With DFT-HSE06, we obtain for the (110) surface of ScHfRhCo [F-43m] (6.7 Å film) a work function of 4.06 eV.
With DFT-PBEsol, we obtain for a neutral H interstitial in VNi14Ga [P4/mmm] (32-atom cell) a density of states within about 0.4 eV of the Fermi level of 1.347 states/eV per atom, a spin polarisation near the Fermi level of -32.67 %, a net spin moment of the cell of 8.28 μB and a largest spin moment on one atom of 0.638 μB.
Calculations on a substitutional nitrogen impurity at the oxygen site (site 3 of 6) in CsAuI<sub>4</sub>O<sub>12</sub> [C2] (x_N = 4.17%) with DFT-PBEsol yield a net spin moment of the cell of 1 μB and a largest spin moment on one atom of 0.618 μB.
Calculations on In<sub>4</sub>SnSe<sub>8</sub> [R3m] with DFT-PBEsol yield a density of states within about 0.4 eV of the Fermi level of 0.413 states/eV per atom.